compound	space group	method	result
LiAlGe	F-43m	r2SCAN	frequency of the lowest Γ-point optical mode (negative values denote imaginary frequencies) 297.8 cm⁻¹
Mg3ZnO4	Pmmm, orthorhombic	PBE	frequency of the lowest Γ-point optical mode (negative values denote imaginary frequencies) 144.7 cm⁻¹; average ε∞ 3.643